Calculated properties

Compound  Space group  Functional  Result
Ba2 Ga2 Sr1 Zn2  R-3m, no. 166  r2SCAN meta-GGA  resistivity from phonons at 300 K (in the basal plane) 63.81 μΩ cm; resistivity from phonons at 300 K (along c) 363.9 μΩ cm; electron-phonon coupling constant λ 0.417; electrons' mean free path at 300 K 4.188 nm
Rb2Mg2SbBi  P4mm  vdW-DF  calculated smallest direct gap 0.682 eV